SnB4O7 [Pmn21] by hybrid DFT (HSE06) => average volume per atom 8.5 Å³/atom
MgHf3N4 [I4/mmm], spin-orbit: if heavy by the bands' velocities (r²SCAN, with PBEsol's spin-orbit correction) => Drude plasma frequency from r2SCAN, SOC-corrected where applicable 6.14 eV
K2Pb2O3 [I213] by r²SCAN+rVV10 => K_0 28 GPa
Ge4SeS3 [P-1] by strained cells' stresses (r²SCAN+rVV10) => longitudinal modulus M passed to AMSET 60 GPa